First-principles data

| formula | symmetry | case | theory | volume per atom [Å^3/atom] |
|---|---|---|---|---|
| ScGe2BiTe5 | P3m1, trigonal | - | rev-vdW-DF2 | 30 |
| MgPbS2 | P3m1, trigonal | external pressure of 2 GPa | GGA-PBEsol | 26 |